* zinc phosphorus trisulfide [C2/m]: AFQMC on cohesion (against r2SCAN+rVV10) change in cohesive energy on going from DFT to auxiliary-field QMC -0.09 eV atom⁻¹